Simulation summary

With r2SCAN, we obtain for Cd$_{2}$SeTe (Pmmn, orthorhombic) a spectral reflectance at 589 nm of 34.71 %, a refractive index n (λ = 589 nm) of 3.809, an optical constant k at λ = 589 nm of 0.456, a refractive index n (λ = 193 nm) of 1.106 and an optical constant k at λ = 193 nm of 1.756.

Calculations on Pd$_{3}$Se$_{4}$ (C2/m, monoclinic) (uniaxial strain ∥ [100]: -1.5%) with WC yield a DOS within ~0.2 eV of E$_{F}$ of 0.466 states/eV per atom.

With r2SCAN, we obtain for CrRu2Ni9 (P4/mmm) a formation energy of 0.1 eV per atom.

Calculations on Ni$_{3}$CoY$_{2}$Si$_{4}$ (P$\bar{4}$m2, tetragonal) (+1.5% biaxial (100) strain at constant perpendicular cell length) with PET-OMat-S (machine-learned potential) yield a strain energy of 6.389 meV per atom and an average in-plane stress (σ$_{xx}$ + σ$_{yy}$)/2 (tensile > 0) of 4.473 GPa.

With HSE06, we obtain for PbMg$_{3}$H$_{2}$ (Cmcm, orthorhombic) a formation energy of -0.1 eV per atom.

Calculations on Cu$_{3}$Ni$_{4}$ (I4/mmm, tetragonal) (+1.5% isotropic strain within the (001) plane) with PBEsol yield a DOS within ~0.2 eV of E$_{F}$ of 1.231 states/eV per atom, a spin polarization near E$_{F}$ of -65.11 %, a largest atomic spin magnetic moment of 0.455 μ_B, a strain energy of 3.038 meV per atom and an average in-plane stress (σ$_{xx}$ + σ$_{yy}$)/2 (tensile > 0) of 2.815 GPa.

With PBEsol, we obtain for Pb$_{3}$ZnS$_{3}$Se (Pmmm, orthorhombic) a volume per atom of 24 A^3/atom.

With HSE06, we obtain for Cd$_{2}$Rb$_{2}$PAs (P3m1, trigonal) a theoretical E$_{g}$ of 0.3 eV.